## orthorhombic AgTaO$_3$ (space group Cmcm, orthorhombic)
r2SCAN shifted to the HSE06 gap results
long-wavelength refractive index: 2.29
ion-clamped dielectric constant: 5.26
index of refraction at 589 nm: 2.38
optical birefringence (λ → ∞): 0.007
589 nm birefringence: 0.010
Abbe number: 18

## Rb$_2$PbUO$_6$ (space group Fm$\bar{3}$m, cubic)
r2SCAN shifted to the HSE06 gap results
long-wavelength refractive index: 2.23
ion-clamped dielectric constant: 4.96
index of refraction at 589 nm: 2.37
Abbe number: 9.3
direct-transition absorption onset at α = 1 × 10⁴ cm⁻¹: 2.95 eV
calculated absorption onset relative to the band gap: 0.03 eV